DFT results

| compound | space group | system | method | remark | result | expt. |
|---|---|---|---|---|---|---|
| Ca3SbO | Pm-3m | - | r²SCAN | - | mass per unit volume 3.92 g/cm³; energy above the convex hull of competing phases 145 meV/atom; atomization energy per atom 4.13 eV atom⁻¹; total density of states (TDOS) at E_F 0.51 per eV per atom | - |
| Ba2Ni3N2 | Cmce | - | r²SCAN | the magnetic order is undecided | maximum atomic magnetic moment μ_max 0.39 μ_B; μ_0M_s 0.10 T; modulus of the electron spin polarization P(E_F) 2 %; energy of the lowest non-ferromagnetic order relative to the ferromagnetic state 0.0 meV per magnetic atom | - |
| Bi2Ti2O7 | Ima2 | - | r2SCANh | - | calculated smallest direct band-gap energy E_g,dir 3.80 eV; calculated band gap in the presence of spin-orbit coupling 3.42 eV; mass per unit volume 7.31 g/cm³; energy above the convex hull of competing phases 19 meV/atom | Bi2Ti2O7 (Fd-3m): band gap = 3.0 eV; Bi2Ti2O7 (pyrochlore, Fd-3m): band gap = 2.8 eV (approximate) |
| monoclinic Sb2Se3 (antimony triselenide) | P21/m | temperature: 600, bands: hse06, carriers: electrons, doping: 19 | phonons at Γ and the response to a field (r2SCAN+rVV10) | - | low-frequency dielectric constant used as input to AMSET 96.3; effective polar phonon energy 19 meV | - |
| Cu3GeTa2NbO11 | C2/c | - | r2SCAN+U | - | shear modulus G 96 GPa; E 253 GPa | - |
| cubic Dy2IrAg | Fm-3m | - | r²SCAN | - | mass per unit volume 12.22 g/cm³; energy above the convex hull of competing phases 19 meV/atom; total density of states (TDOS) at E_F 0.54 per eV per atom | - |
| Ta2WFe | Fm-3m | - | r²SCAN | - | shear modulus G 94 GPa; E 246 GPa | - |
| orthorhombic Mg2GeO4 (magnesium orthogermanate) | Imma | - | r²SCAN | - | K_0 163 GPa | Mg2GeO4 (phase not stated): bulk modulus = 179 GPa |
| monoclinic ordered HgAs0.5P1.5 | Pc | temperature: 600, bands: hse06, carriers: holes, doping: 19 | AMSET without the carriers' screening of phonons (r2SCAN's bands fitted to HSE06's, with spin-orbit coupling) | - | AMSET-calculated hole mobility μ_h at 600 K 33 cm²/Vs; AMSET-calculated p-type mobility at 600 K along the axis with the second-highest mobility 27 cm²/Vs; ratio of POP to total scattering rate for holes in the pristine crystal at T = 600 K 93 %; 1/τ_POP (holes, pure crystal, 600 K) 86.5 per ps; hole mobility at p = 10¹⁹ cm⁻³ and 600 K (AMSET) 29 cm²/Vs; p-type conductivity at p = 10¹⁹ cm⁻³ and 600 K (AMSET) 46 S/cm | - |
| monoclinic Sc2CF2 | C2/m | - | r²SCAN | - | heat of formation -2.54 eV atom⁻¹ | - |
| monoclinic MgAl2Zr7N11 | Cm | - | r²SCAN | - | net magnetic moment μ 0.00 μB per atom | - |
| KBiP2S6 | P21 | - | r2SCAN, static, by perturbation theory | - | largest zero-frequency second-harmonic coefficient d for co-polarized fields 52.17 pm/V; powder-averaged static SHG coefficient 24.40 pm/V | - |